DFT results

Task: estimate the r²SCAN+D3(BJ) result for Ca₂AlNbO₆(010) surface [P2₁/c, monoclinic] (10.8 Å thin film).
Answer: ionisation energy 6.16 eV

Task: estimate the r²SCAN+rVV10 result for Ge₂BiSb₃Se₈ [Pm, monoclinic] (remark: doubtful: the gap is so narrow that the bands may be inverted).
Answer: harmonic average of the effective mass of holes over crystal directions 0.218 mₑ

Task: estimate the hybrid DFT (HSE06) result for a neutral vacancy on the N sublattice in Ba₂AuN₂ [P1̄, triclinic] (supercell size: 30 atoms).
Answer: electronic DOS in a window of about ±0.4 eV centered on the Fermi energy 0.330 states/eV per atom

Q: What does hybrid DFT (HSE06) give for RbInP [C2/m]?
A: The cell volume per atom is 29.2 Å³/atom.